First-principles data

* Fe4InGaN2 [P-6m2]: DFT (PBEsol) (remark: without LO-TO splitting) highest-frequency Γ mode without LO–TO splitting 521 1/cm
* ordered AgPdSb0.5As0.5 [P4mm, No. 99]: SevenNet-l3i5 (machine-learned potential) (remark: without LO-TO splitting) highest-frequency Γ mode without LO–TO splitting 173 1/cm
* Ag2BaGeSSe3 [P1, No. 1]: SevenNet-l3i5+D3(BJ) (machine-learned potential) (remark: without LO-TO splitting) highest-frequency Γ mode without LO–TO splitting 337 1/cm
* 9R-barium germanate [R-3m, No. 166]: rigid-ion Morse (force field) (remark: without LO-TO splitting) highest-frequency Γ mode without LO–TO splitting 882 1/cm
* Ni2RuW5 [P-4m2, No. 115]: PET-OMat-S (machine-learned potential) (remark: without LO-TO splitting) highest-frequency Γ mode without LO–TO splitting 274 1/cm
* S6Ta3W [R3, No. 146]: PET-OMAD-S (machine-learned potential) (remark: without LO-TO splitting) highest-frequency Γ mode without LO–TO splitting 456 1/cm
* BGaNa2O4 [I-4, No. 82]: hybrid DFT (HSE06) (remark: without LO-TO splitting) highest-frequency Γ mode without LO–TO splitting 880 1/cm
* C8H10ClN3O [P-1], at 0.5 GPa: r²SCAN+D3(BJ) (remark: without LO-TO splitting) highest-frequency Γ mode without LO–TO splitting 3594 1/cm